We ran DFT-PBEsol on the band of the Si-O stretch of OH bonded to Si (mixed with the motion of the slab's own bonds; the higher in wavenumber of 2 such; 2 modes per cell) at the reacting site after the step O-Hf(C5H5)(OH)2* + H2O → O-Hf(OH)3* + CpH (earlier: HfCp(NMe2)3 binds at O-H and loses NMe2 as HNMe2, then H2O replaces the grafted group's NMe2 with OH, releasing HNMe2 (twice)) on hydroxylated (101) face of α-cristobalite SiO$_{2}$ with 4.9 OH nm⁻² present as single silanols (cell covering 1.6 square nanometres) (remark: not checked against measurements; the product may have lower forms; rough, from few k-points) and found that its absolute IR intensity A per cell (E ∥ surface, both directions summed) is 140 km/mol.

When the band of the O-H stretch of hydrogen-bonded OH bonded to two Al (3 modes per cell) at the reacting site after the step O-H* + SiCl4 → O-SiCl3* + HCl on OH-terminated α-Al$_{2}$O$_{3}$(0001) with 15.3 bridging OH nm⁻² (cell covering 1.4 square nanometres) is calculated with rev-vdW-DF2 (remark: the product may have lower forms), the d$_{avg}$ of the bonds involved in the stretching mode is 0.971 Å.